{"compound": "asymmetric 44.4° grain boundary (1 -11 5)/(-1 -1 1) (Σ21) in CsCl-type RuAl", "method": "r²SCAN", "largest void radius, taken to atomic centers with no atomic radius subtracted [angstrom]": 2.13}
{"compound": "CH2C(C)C(C)CH2O/Ru(0001)", "method": "optB88-vdW//rev-vdW-DF2", "remark": "the same calculation in rev-vdW-DF2 missed its lab check", "E_form (ref. CH4(g), H2O(g), H2(g)) [eV]": 6.01}
{"compound": "H2O(ads) on CoSi(100) with Co/Si termination", "method": "optB88-vdW//rev-vdW-DF2", "remark": "the same calculation in rev-vdW-DF2 missed its lab check", "E_ads (negative if bound) [eV]": -0.68}
{"compound": "Al6 Re1", "space_group": "#63", "system": "Va_Re center", "method": "r²SCAN", "remark": "this method missed its lab check on diffusion in compounds; a lower path may exist; may not be converged with the cell's size", "migration barrier along the a axis [eV]": 4.18, "Q_a (E_f + E_m), stoichiometric crystal at 300 °C [eV]": 5.38, "b-axis migration barrier [eV]": 4.18, "b-axis diffusion activation energy, E_f + E_m, stoichiometric crystal at 300 °C [eV]": 5.38, "E_m along c [eV]": 4.27, "c-axis diffusion activation energy Q, E_f + E_m, stoichiometric composition at 300 °C [eV]": 5.47}
{"compound": "hafnium monosilicide", "space_group": "#62", "system": "vacancy-mediated Si self-diffusion jump, 2.45 Å jump with fractional vector -0.09, 0.5, 0.28", "method": "PBEsol", "remark": "not checked against measurements", "migration barrier [eV]": 0.86}
{"compound": "indium gallium zinc oxide", "space_group": "#10", "system": "Li_Zn–F_O, Ga and Zn ordered in rows, charge +1, spin 1/2, on the O site with 3 In and 1 Zn at a mean 2.12 Å, about Cs symmetry, nucleus: In with 6 O at 2.14 to 2.24 Å, 4.58 Å from the atom with the most spin, mean of 2 alike", "method": "PBEsol on HSE06 geometries", "net unpaired spin inside the atomic Voronoi polyhedron [electrons]": 0.000}
{"compound": "polar dissociation of an isolated WF2(OH) molecule to WF2⁺ and OH⁻ by electron impact", "method": "PBE0-D3(BJ)//ωB97X-D3(BJ)", "remark": "not checked against measurements; a ground state's spin is unsure", "E_th (thermochemical, 0 K) [eV]": 11.29}
{"compound": "Si(111):H with one H per top Si", "system": "etch step (*Si)SiF3 + HF(g) → *SiH + SiF4(g) (HF breaking the last Si-Si back bond), 1.15 nm² cell", "method": "ωB97M-V//r2SCAN+rVV10 with a CCSD(T) cluster correction", "remark": "not checked against measurements", "ΔE_ads before reaction (negative if bound) [eV]": -0.20, "energy change of reaction, separated reactants to products after desorption [eV]": -1.29, "final-state energy before desorption, relative to the separated reactants [eV]": -1.41, "ΔE_des of the gaseous product [eV]": 0.11}
{"compound": "bare (100) face of silicon (asymmetric dimers, p(2×2) periodicity) versus noncrystalline SiO2 carrying 4.1 OH groups per square nanometre", "system": "initial uptake of Ge2H6 with no inhibitor, precursor at 10 Pa", "method": "transition-state theory on r2SCAN+rVV10 (no better than guessing on published processes)", "remark": "this method missed its lab check on sticking probabilities; first steps on ideal surfaces, not a film's selectivity; one patch of a glass that a learned potential made; the slab has a lower form; this approach missed its lab check on selectivity", "log10 uptake rate ratio (bare Si to SiO2) at 400 °C": 13.4, "log10 uptake rate ratio (bare Si to SiO2) at 500 °C": 11.9}
{"compound": "(-111)-oriented monoclinic HfO2 after surface hydroxylation (2.3 × 10¹⁴ terminal and 2.3 × 10¹⁴ bridging OH groups/cm²)", "system": "P atom (bonded to 3 O and C) of intact adsorbed BuPO3H2, coverage 0.76 per nm²", "method": "PBEsol ΔSCF on r2SCAN+rVV10 geometries", "remark": "not checked against measurements; at best metastable, as a reacted form is lower", "core-level P 2p3/2 binding-energy shift (relative to P bonded to 3 O and C in gaseous BuPO3H2) [eV]": -0.79}
{"compound": "the reaction HN(CH3)2* → N(CH3)2* + H* on Hf/N-terminated HfN(100)", "method": "r2SCAN+rVV10//rev-vdW-DF2", "remark": "the same calculation in rev-vdW-DF2 missed its lab check; the program warned about an electronic state", "barrier height from the adsorbed reactant to the transition state [eV]": 0.96, "E_TS relative to the gas-phase reactant [eV]": -0.40}
{"compound": "bare MgO(100)", "system": "ligand transfer O* + CCl4 → O-CCl3* + Cl*, which hands Cl to a top Mg atom (originally bonded to 5 O), 1.41 nm² cell", "method": "r2SCAN+rVV10", "remark": "not checked against measurements; a lower path may exist; a structure isn't fully relaxed; its electronic state is in doubt; the ligand ends on another atom; the saddle may be that of another motion", "activation energy from the adsorbed state [eV]": 1.68, "transition-state energy relative to the separated reactants [eV]": 1.16, "transition-state energy relative to the final state, E_TS − E_FS [eV]": 2.66, "max_(i<j) (E_j − E_i) along the reaction path [eV]": 1.68}
{"compound": "brookite TiO2", "system": "stress-free", "method": "LDA", "remark": "the same calculation in r2SCAN+rVV10 missed its lab check; these methods wrongly put other TiO2 phases below rutile; the brookite cell's phonons weren't tested", "E − E_rutile [meV per formula unit]": -31.4}
{"compound": "initially bare α-Al2O3(0001), after adsorbing 5.1 HCl per nm²", "system": "reaction HCl(g) → HCl(surface, split or whole), 1.37 nm² cell", "method": "RPBE//r2SCAN+rVV10", "remark": "not checked against measurements", "mean differential reaction energy over the range from zero to this coverage [eV]": -1.59, "coverage-averaged reaction energy, 2.9 nm⁻² → this coverage [eV]": -1.40}
{"compound": "bare, unpassivated (10-10) AlN", "system": "surface Al atom (bonded to 3 N, and to Cl of the adsorbate; level with the adsorbate-free surface's top heavy atom) beside intact adsorbed MoO2Cl2, coverage 1.08 per nm²", "method": "r2SCAN ΔSCF on r2SCAN+rVV10 geometries", "remark": "its lab check passed, but had no case like this; partly dissociated, with a bond stretched by over 18%; its calibration, in a metal, may not carry over; at best metastable, as a reacted form is lower", "BE(Al 2p3/2) relative to E_vac of the surface prior to adsorption (single-line experimental calibration) [eV]": 78.81}
{"compound": "amorphous phase of In-Ga-Zn-O with 2:1:2 cation stoichiometry", "system": "Zn atom (bonded to 5 O at 1.95 to 2.18 Å), defect-free, quenched sample 2", "method": "r2SCAN with semicore states", "remark": "such values missed their lab check; a learned potential made the glass", "⁶⁷Zn NMR quadrupolar coupling parameter C_Q [MHz]": 6.0}
{"compound": "β-phase Si3N4 (0001) surface functionalized with NH2 at 6.0 groups/nm² and NH at 6.0 groups/nm²", "system": "etch step (*N)2(*NH)SiCl + HF(g) → (*N)2SiClF···*NH2 (HF adding across the Si-N back bond (to *NH)), 1.50 nm² cell", "method": "rev-vdW-DF2//r2SCAN+rVV10", "remark": "not checked against measurements", "ΔE_ads prior to reaction (< 0 when bound) [eV]": -0.71, "product energy relative to the separated reactants [eV]": 0.22, "reaction energy ΔE at the best site identified (product minus isolated reactants) [eV]": 0.17}
{"compound": "clean Co(0001) single-crystal surface", "system": "ordered monolayer of the phosphonic acid C11H23O3P (R-PO(OH)2 → RPO3H* + ½ H2, R = undec-10-enyl)", "method": "rev-vdW-DF2", "remark": "this kind of calculation missed its lab check", "SAM packing density with the lowest energy per adsorbate (3.17 vs 3.81 vs 4.76) [molecules/nm²]": 4.76}
{"compound": "Sn adatom on free-standing 1H-WSe2 monolayer with a WSe_6 vacancy, one W removed with all six nearest Se", "system": "where it lands", "method": "r2SCAN+rVV10", "remark": "this method missed its lab check", "out-of-plane distance from the centre plane of the sheet [angstrom]": 0.00}
{"compound": "hydroxylated (-111) surface of monoclinic ZrO2, with 4.5 bridging OH groups per nm²", "system": "reaction MoOF4 → MoOF3* + F*, 1.33 nm² cell, gas at 10 Pa", "method": "transition-state theory on ωB97M-V//r2SCAN+rVV10", "remark": "r2SCAN+rVV10 missed its lab check on sticking probabilities; includes a rearrangement of the surface; with estimated vibrations", "log k (base 10, k in s⁻¹) for the surface reaction from the adsorbed state at 250 °C": -2.1}
{"compound": "P7 Ru12 Sc2", "space_group": "#174", "system": "r2SCAN structure", "method": "r2SCAN+SOC + Boltzmann transport with a constant mean free path", "remark": "not checked against measurements", "Δρ_⊥/ρ_0 (orbital, averaged over three axes, Bλ = 100 T·nm) [%]": 2.0, "Δρ_⊥/ρ_0 (orbital, averaged over three axes, Bλ = 1000 T·nm) [%]": 60, "longitudinal orbital MR (three-axis average, field × mean free path = 100 T nm) [%]": 1.1, "longitudinal orbital MR (three-axis average, field × mean free path = 1000 T nm) [%]": 26}
{"compound": "isolated neutral Ga–Ba atom pair", "system": "lowest electronic state found, positive if the Ba end is positive", "method": "scalar-relativistic r2SCAN", "dipole moment at R = 0.7 Å [D]": 1.96, "dipole moment at R = 0.8 Å [D]": 1.73, "dipole moment at R = 0.9 Å [D]": 2.84, "dipole moment at R = 1 Å [D]": 3.92, "dipole moment at R = 1.1 Å [D]": 4.83, "dipole moment at R = 1.2 Å [D]": 5.47}
{"compound": "gaseous GeH3(NEt2)", "system": "name: (diethylamino)germane", "method": "binary-encounter-Bethe (BEB) theory on Hartree-Fock orbitals with an ωB97M-V threshold", "remark": "not checked against measurements", "ionization rate constant K_iz for Maxwellian electrons at T_e = 2 eV [m³/s]": 5.1e-16, "ionization rate constant K_iz for Maxwellian electrons at T_e = 3 eV [m³/s]": 3.6e-15, "ionization rate constant K_iz for Maxwellian electrons at T_e = 5 eV [m³/s]": 2.2e-14, "ionization rate constant K_iz for Maxwellian electrons at T_e = 10 eV [m³/s]": 1.2e-13}
{"compound": "gaseous tris(cyclopentadienyl)yttrium (YCp3)", "system": "Y atom (bonded to 15 C), isolated molecule", "method": "r2SCAN+rVV10", "length of the shortest yttrium–carbon bond [angstrom]": 2.66, "longest Y–C bond [angstrom]": 2.72}
{"compound": "gas-phase reaction InCl2(hmds) → InCl2 + hmds", "system": "hmds: bis(trimethylsilyl)amido", "method": "a collision-limit estimate on ωB97M(2)//PBE0-D3(BJ)", "remark": "not checked against measurements", "common logarithm of an upper bound on the high-pressure-limit rate constant in s⁻¹ at 200 °C": -16.2, "common logarithm of an upper bound on the high-pressure-limit rate constant in s⁻¹ at 300 °C": -9.8, "common logarithm of an upper bound on the high-pressure-limit rate constant in s⁻¹ at 400 °C": -5.2}
{"compound": "H_i near the a-ZrO2/a-SiO2 interface", "system": "1.3 Å into the amorphous SiO2 from interface 1, bonded to 1 O at charge +1, bonded to 1 Si at charge -1", "method": "HSE06", "remark": "one site in one model", "net spin moment, q = +1 [Bohr magnetons]": 0.00, "shortest bond length of the H atom, to O, charge state +1 [angstrom]": 0.962, "intrinsic atomic orbital charge, H atom, q = +1 [e]": 0.44}
{"compound": "AlB2-type yttrium disilicide", "system": "r2SCAN structure", "method": "r2SCAN+SOC", "remark": "the lattice has imaginary phonons at 295 K in one or more functionals", "ρλ along the a axis at constant λ [×10⁻¹⁶ Ω m²]": 6.73, "c-axis ρ₀λ figure of merit in the constant-mean-free-path approximation [×10⁻¹⁶ Ω m²]": 12.9, "ρ_0λ from the directionally averaged conductivity in the constant-mean-free-path approximation [×10⁻¹⁶ Ω m²]": 8.00}
{"compound": "gaseous tetramethylgermane (GeMe4)", "system": "Ge atom (bonded to 4 C), isolated molecule", "method": "HSE06 ΔSCF on r2SCAN+rVV10 geometries", "remark": "a 3p hole stands in for the 3d one", "Ge 3d5/2 ionization potential (IP, relative to vacuum, aligned to one experimental line) [eV]": 35.43, "Ge 3d5/2 core-level shift with respect to Ge bound to 4 H atoms in gaseous GeH4 [eV]": -1.42}
{"compound": "*TiHF3 → *TiF3 + *H on Al3Ti(110) (Al-terminated)", "method": "harmonic transition-state theory on r2SCAN+rVV10//rev-vdW-DF2", "remark": "the same calculation in rev-vdW-DF2 missed its lab check on barriers; may include the slab's own magnetism", "log10 of the reverse rate coefficient in s⁻¹ per surface site at 300 °C, for unit coverages of the reacting species": 9.1}
{"compound": "Si(NH2)4 + H3PO4 → NH3 + Si(NH2)3(OP(O)(OH)2) in aqueous solution", "system": "undissociated molecules at 1 mol/L in pure water, no explicit solvent", "method": "r2SCAN-D4/SMD//B3LYP-D4", "remark": "checked against only a few measurements", "ΔG of reaction (25 °C) [kJ mol⁻¹]": -91.3}
{"compound": "tantalum(IV) carbide", "space_group": "#225", "system": "V_C–O complex, O next to 6 Ta", "method": "r²SCAN", "minimum O-Ta distance [angstrom]": 2.38, "distance from O to the nearest ideal C lattice site (vacant) [angstrom]": 0.00}
{"compound": "Cl⁻ + Mo(CO)2⁺ ion-pair channel of gas-phase MoCl(CO)2 under electron impact", "method": "CCSD(T)//ωB97X-D3(BJ)", "remark": "not checked against measurements; a ground state's spin is unsure", "E_th (thermochemical, 0 K) [eV]": 7.58}